According to r2SCAN+D3(BJ)+SOC, a neutral H_{i} center in C4MoNTi4 (R-3m) (40-atom cell) has a mean density of states in a window of roughly ±0.4 eV centred on EF of 0.269 states/eV per atom.

According to DFT-HSE06, FeIr8 (I4/mmm) has a calculated band gap of 0.0 eV.